With DFT-r2SCAN, we obtain for the orthorhombic Sc₂Nb₃Si₄(010) surface in Pnma (Si-terminated, with Sc beneath) a half the trace of the surface stress tensor (tensile positive) of 1.3 N/m.
With DFT-r2SCAN, we obtain for the (121) surface of Ba4SrF10 in I4/m (ending in F over 4 F) an E − E_VBM of occupied surface states of 0.27 eV and a half the trace of the surface stress tensor (tensile positive) of 0.8 N/m.
Calculations on tin on the silver site in monoclinic AgSnO(PO₄) in C2/c with r2SCAN with HSE06 band edges (remark: further charges may be stable) yield a number of unpaired spins in charge state +1 of 0.00 and a number of unpaired spins in charge state 0 of 1.
With r2SCAN with HSE06 band edges, we obtain for aluminum incorporated on the silicon sublattice in low clinoenstatite MgSiO₃ (on the 4e position, fractional coordinates 0.05, 0.16, 0.82) a zero-phonon line for electron capture in charge state 0 of 5.22 eV, an E_rel (e⁻ capture at q = 0) of 1.13 eV, an average phonon energy for electron capture in charge state 0 of 78 meV, a lower limit of the Huang-Rhys parameter for electron capture at q = 0 of 14.5, a classical NMP barrier (e⁻ capture, initial charge state 0) of 3.68 eV and a photoluminescence peak energy for radiative recombination of a conduction-band electron with the defect in charge state 0 of 4.08 eV.